Calculated properties

| Compound | Space group | System | Functional | Remark | Result |
|---|---|---|---|---|---|
| Y3CoO6 | R-3, no. 148 | - | DFT (r2SCAN) | - | volume 13.0 Å^3/atom |
| AgSbSe | Pmn21, no. 31 | - | DFT (r2SCAN) | - | K_0 57 GPa |
| SrCl2·6H2O | P321, no. 150 | - | hybrid DFT (HSE06) | - | computed band gap 6.51 eV |
| YScO2(O2) | C2/m, no. 12 | - | hybrid DFT (HSE06) | - | formation energy per atom -3.02 eV/atom |
| BaSrCoN2 | C2/m, no. 12 | temperature: 300 | hybrid DFT (HSE06) | without scattering by spins, k-mesh untested | largest eigenvalue of the κ_l tensor at 300 K (HSE06 + BTE) 4.08 W m⁻¹ K⁻¹; direction-averaged LTC in the isotopically pure limit at 300 K (phonon BTE at the HSE06 level) 3.38 W m⁻¹ K⁻¹; lattice contribution to the a-axis thermal conductivity at 300 K (HSE06 + BTE) 2.63 W m⁻¹ K⁻¹; κ_ph,b (300 K, HSE06 BTE) 3.50 W m⁻¹ K⁻¹; lattice thermal conductivity along the c axis at 300 K (BTE, HSE06) 3.12 W m⁻¹ K⁻¹ |
| Mg3WO6 | R-3, no. 148 | - | r²SCAN+rVV10 | - | net magnetic moment μ 0.00 μB/atom |
| HfCoGa | P-62m | (11-21) surface | DFT (r2SCAN) | - | specific surface energy 2.01 J/m² |
| pseudobrookite Fe2TiO5 | - | temperature: 300, grain: 50 | DFT (PBEsol) | without scattering by spins | κ_L in the highest-conductivity direction (BTE, PBEsol, 300 K) 7.09 W m⁻¹ K⁻¹; average lattice thermal conductivity of the isotopically pure crystal at 300 K (BTE, PBEsol) 6.27 W m⁻¹ K⁻¹; phonon thermal conductivity in the a direction at 300 K from the BTE with PBEsol force constants 6.10 W m⁻¹ K⁻¹; PBEsol phonon thermal conductivity in the b direction at 300 K from Boltzmann transport theory 5.59 W m⁻¹ K⁻¹; PBEsol phonon thermal conductivity in the c direction at 300 K from the Boltzmann transport equation 7.09 W m⁻¹ K⁻¹ |